DFT results

formula  functional  reacting Co-Cl bond length in reactant 1 [angstrom]  Mayer bond order of the reacting Co-Cl bond in the first reactant  Co partial charge in the first reactant (Hirshfeld scheme) [e]  length of the reacting H–Si bond in the second reactant [angstrom]  Mayer bond order of the reacting H-Si bond in the second reactant
CoCl2 + SiHCl3 → Co(SiCl3)Cl + HCl (silylation, gas phase)  ωB97X-D3(BJ)  2.09  1.13  0.44  1.47  0.94